When InGaBi$_2$ (space group P4/mmm) is calculated with DFT (PBE), the density of states within about 0.2 eV of the Fermi level is 0.553 states/eV per atom and the mean Fermi velocity is 9.375 10⁵ m/s. We ran DFT (PBE) on CaF2-type CoSi$_2$ (at 3 GPa) and found that its density of states within about 0.2 eV of the Fermi level is 0.333 states/eV per atom and its mean Fermi velocity is 7.631 10⁵ m/s.